Simulation summary

NaZr4Cu2Si4P2Se2Cl [I4/mmm] by r2SCAN+rVV10 => theoretical density 5.18 g/cm³, E_hull (compound itself excluded from the hull) 39 meV/atom, crystal binding energy relative to isolated atoms 5.24 eV/atom, density of states at the Fermi level 0.15 per eV per atom
NiHf3S6 (nickel hafnium sulfide) [P21/m] by r²SCAN => shear modulus G 41 GPa, modulus of elasticity 101 GPa